Calculated properties

formula & system & method & remark & total spin moment m$_s$ of the cell [Bohr magnetons] & maximum site-projected spin moment [Bohr magnetons] \\
\hline
In2GaTeSe2 & neutral Ga vacancy (next to 1 In, 2 Se and 1 Te) in a sheet, 36-atom cell & r²SCAN+rVV10 & doubtful: the moment doesn't fit the electron count, so bands are partly filled on this k-mesh & 0.500 & 0.075 \\